Calculated properties

formula & space group & case & functional & remark & result \\
\hline
ZrTi$_{3}$Ge$_{2}$ & No. 42 & +1.6% uniaxial strain along [100] & r²SCAN & - & lattice constant a 5.248 Å; lattice constant b 9.025 Å; lattice constant c 8.773 Å; density 6.075 g/cm³; mean distance to the nearest neighbour 2.676 Å; shortest distance from Ge to its first shell of neighbours 2.624 Å \\
ScBN2 & R3m & - & PET-OMAD-S (machine-learned potential) & - & volume 9.8 Å³ per atom \\
H$_{6}$VO$_{3}$F$_{3}$ & No. 160 & - & r2SCANh & - & largest spin moment on one atom 1.869 μB \\
Li$_{2}$MgNi$_{3}$H$_{9}$ & No. 164 & -3% biaxial strain in the (0001) plane & TM & - & density of states within about 0.4 eV of the Fermi level 0.136 states/eV per atom \\
Mn$_{15}$Co & No. 65 & - & r²SCAN & doubtful & density of states within about 0.4 eV of the Fermi level 0.650 states/eV per atom; spin polarisation near the Fermi level -68.20 %; largest spin moment on one atom 4.035 μB \\
Cd$_{3}$Mg$_{3}$TeS$_{3}$Se$_{2}$ & No. 8 & - & revM06 & - & computed smallest direct gap 3.501 eV \\
CoNiFe$_{6}$ & No. 65 & +4.5% shear strain between [010] and [100] & HSE06 & - & net moment 2.51 μB per atom \\
SrCd$_{2}$As$_{2}$ & No. 164 & - & LDA & - & volume 24.2 Å³ per atom \\